crystal	symmetry	theory	electron band mass [mₑ]
Cs2SbI5	I4mm, No. 107	r2SCAN+rVV10	0.64
NiAcF6	C2/m, No. 12	r2SCAN+U	1.90
AuFrO2	Cmcm, No. 63	r2SCAN+rVV10	1.90
Cr2YCsO8	P-3m1, No. 164	r²SCAN	2.10